Relaxed structures from a DFT study of B on Ge's site next to interstitial Li in Ge (Fd-3m); at the measured lattice

They can include metastable forms, forms that only their symmetry keeps from distorting, and reference structures, such as a clean host or a free molecule. Many lattices were held, and may come from another functional. Learned potentials proposed many of the starting structures, and made any amorphous part.

A supercell with the defect (1 B, 215 Ge and 1 Li atoms), relaxed in r2SCAN:
217
Lattice="-16.9712 0.0001 0 -0.0001 16.9732 0 0 0 -16.9735" pbc="T T T"
Ge -10.609 0.71 -16.26
Ge -4.942 0.698 -16.264
Ge -13.447 3.531 -16.26
Ge -7.774 3.53 -16.26
Ge -4.923 6.33 -16.259
Ge -16.269 6.352 -16.261
Ge -10.608 6.357 -16.264
Ge -13.444 9.192 -16.264
Ge -7.771 9.183 -16.262
Ge -2.119 9.191 -16.26
Ge -16.27 12.026 -16.26
Ge -10.617 12.03 -16.262
Ge -4.948 12.024 -16.263
Ge -13.47 14.878 -16.259
Ge -7.777 14.853 -16.263
Ge -2.131 14.859 -16.264
Li -16.353 3.448 -16.177
Ge -16.435 0.808 -16.095
Ge -2.02 3.364 -16.094
Ge -6.351 2.121 -14.852
B -0.701 2.127 -14.858
Ge -9.189 4.947 -14.851
Ge -12.027 7.774 -14.859
Ge -6.346 7.763 -14.853
Ge -14.853 10.611 -14.851
Ge -9.186 10.615 -14.853
Ge -0.707 13.45 -14.852
Ge -12.037 13.455 -14.853
Ge -12.032 2.115 -14.845
Ge -14.866 4.935 -14.773
Ge -3.495 4.905 -14.85
Ge -0.714 7.768 -14.845
Ge -3.532 10.61 -14.85
Ge -6.339 13.462 -14.85
Ge -14.895 16.307 -14.85
Ge -9.19 16.269 -14.85
Ge -3.469 16.332 -14.844
Ge -1.941 0.887 -13.617
Ge -16.435 3.364 -13.538
Ge -13.447 0.7 -13.43
Ge -7.772 0.708 -13.439
Ge -10.609 3.531 -13.44
Ge -4.942 3.534 -13.428
Ge -13.431 6.37 -13.407
Ge -7.775 6.361 -13.436
Ge -2.128 6.353 -13.43
Ge -16.27 9.192 -13.44
Ge -10.609 9.192 -13.437
Ge -4.948 9.191 -13.437
Ge -13.439 12.025 -13.436
Ge -7.765 12.036 -13.441
Ge -2.12 12.029 -13.439
Ge -16.266 14.859 -13.428
Ge -10.609 14.853 -13.437
Ge -4.909 14.892 -13.447
Ge -14.895 2.119 -12.063
Ge -3.469 2.114 -12.089
Ge -0.709 4.905 -12.064
Ge -0.715 16.332 -12.089
Ge -9.19 2.12 -12.026
Ge -12.016 4.939 -12.014
Ge -6.361 4.948 -12.024
Ge -14.861 7.785 -12.014
Ge -9.189 7.78 -12.026
Ge -3.536 7.778 -12.022
Ge -12.021 10.611 -12.026
Ge -6.359 10.613 -12.027
Ge -0.709 10.61 -12.026
Ge -14.852 13.44 -12.024
Ge -9.187 13.442 -12.027
Ge -3.529 13.451 -12.029
Ge -12.022 16.265 -12.022
Ge -6.35 16.272 -12.029
Ge -16.266 0.698 -10.616
Ge -10.609 0.707 -10.61
Ge -4.909 0.717 -10.649
Ge -13.47 3.529 -10.635
Ge -7.777 3.533 -10.61
Ge -2.13 3.534 -10.616
Ge -16.272 6.331 -10.635
Ge -10.604 6.364 -10.606
Ge -4.952 6.363 -10.607
Ge -13.437 9.196 -10.606
Ge -7.777 9.196 -10.611
Ge -2.122 9.191 -10.611
Ge -16.267 12.024 -10.61
Ge -10.604 12.024 -10.61
Ge -4.944 12.031 -10.615
Ge -13.438 14.849 -10.607
Ge -7.77 14.857 -10.615
Ge -2.111 14.892 -10.649
Ge -12.037 2.123 -9.212
Ge -6.339 2.12 -9.219
Ge -0.707 2.121 -9.207
Ge -14.854 4.947 -9.2
Ge -9.19 4.947 -9.194
Ge -3.535 4.948 -9.197
Ge -12.021 7.78 -9.195
Ge -6.362 7.781 -9.196
Ge -0.706 7.764 -9.212
Ge -14.853 10.611 -9.194
Ge -9.19 10.61 -9.196
Ge -3.532 10.614 -9.199
Ge -12.019 13.439 -9.196
Ge -6.36 13.441 -9.198
Ge -0.709 13.462 -9.219
Ge -14.852 16.266 -9.196
Ge -9.187 16.27 -9.199
Ge -3.529 16.272 -9.209
Ge -13.439 0.706 -7.782
Ge -7.765 0.71 -7.793
Ge -2.12 0.708 -7.786
Ge -16.27 3.531 -7.784
Ge -10.617 3.532 -7.787
Ge -4.948 3.533 -7.781
Ge -13.439 6.361 -7.783
Ge -7.779 6.364 -7.779
Ge -2.123 6.361 -7.783
Ge -16.268 9.184 -7.788
Ge -10.607 9.194 -7.78
Ge -4.948 9.196 -7.781
Ge -13.437 12.022 -7.779
Ge -7.776 12.025 -7.782
Ge -2.118 12.036 -7.793
Ge -16.267 14.853 -7.781
Ge -10.605 14.853 -7.781
Ge -4.944 14.857 -7.788
Ge -14.853 2.121 -6.368
Ge -9.186 2.122 -6.371
Ge -3.532 2.12 -6.367
Ge -12.023 4.949 -6.366
Ge -6.364 4.947 -6.367
Ge -0.708 4.947 -6.368
Ge -14.852 7.777 -6.366
Ge -9.192 7.78 -6.366
Ge -3.533 7.78 -6.368
Ge -12.021 10.609 -6.366
Ge -6.362 10.61 -6.367
Ge -0.706 10.615 -6.372
Ge -14.853 13.437 -6.367
Ge -9.191 13.439 -6.367
Ge -3.532 13.442 -6.37
Ge -12.021 16.269 -6.368
Ge -6.359 16.27 -6.37
Ge -0.709 16.269 -6.368
Ge -10.607 6.362 -4.95
Ge -4.953 6.363 -4.953
Ge -13.439 9.194 -4.95
Ge -7.778 9.194 -4.95
Ge -10.607 12.023 -4.95
Ge -4.948 12.024 -4.953
Ge -13.437 14.849 -4.953
Ge -7.777 14.853 -4.953
Ge -16.27 0.709 -4.949
Ge -10.609 0.707 -4.948
Ge -4.948 0.707 -4.948
Ge -13.444 3.534 -4.949
Ge -7.771 3.532 -4.94
Ge -2.119 3.53 -4.949
Ge -16.266 6.357 -4.949
Ge -2.122 9.191 -4.948
Ge -16.268 12.03 -4.94
Ge -2.122 14.853 -4.948
Ge -12.027 2.129 -3.53
Ge -6.346 2.123 -3.52
Ge -0.714 2.115 -3.525
Ge -14.851 4.949 -3.528
Ge -9.191 4.949 -3.534
Ge -3.545 4.939 -3.541
Ge -12.02 7.781 -3.537
Ge -6.363 7.78 -3.536
Ge -0.7 7.774 -3.53
Ge -14.852 10.609 -3.534
Ge -9.192 10.609 -3.536
Ge -3.533 10.611 -3.536
Ge -12.021 13.438 -3.536
Ge -6.363 13.438 -3.538
Ge -0.706 13.455 -3.52
Ge -14.861 16.257 -3.541
Ge -9.19 16.269 -3.536
Ge -3.536 16.265 -3.535
Ge -13.431 0.677 -2.126
Ge -7.776 0.706 -2.118
Ge -2.129 0.7 -2.11
Ge -16.269 3.531 -2.11
Ge -10.608 3.534 -2.113
Ge -4.923 3.528 -2.087
Ge -13.436 6.365 -2.121
Ge -7.775 6.361 -2.117
Ge -2.152 6.37 -2.126
Ge -16.266 9.192 -2.113
Ge -10.607 9.193 -2.118
Ge -4.952 9.196 -2.12
Ge -13.44 12.026 -2.117
Ge -7.779 12.022 -2.12
Ge -2.123 12.025 -2.118
Ge -10.605 14.849 -2.12
Ge -4.952 14.849 -2.119
Ge -16.272 14.878 -2.087
Ge -14.866 2.044 -0.691
Ge -9.19 2.121 -0.704
Ge -3.495 2.119 -0.661
Ge -12.029 4.949 -0.705
Ge -6.358 4.946 -0.703
Ge -0.786 4.934 -0.691
Ge -14.852 7.771 -0.705
Ge -9.192 7.777 -0.705
Ge -3.544 7.784 -0.696
Ge -12.023 10.609 -0.705
Ge -6.364 10.61 -0.704
Ge -0.708 10.611 -0.704
Ge -14.854 13.443 -0.703
Ge -9.191 13.437 -0.704
Ge -3.535 13.439 -0.705
Ge -12.016 16.257 -0.696
Ge -6.362 16.266 -0.705
Ge -0.709 16.307 -0.661
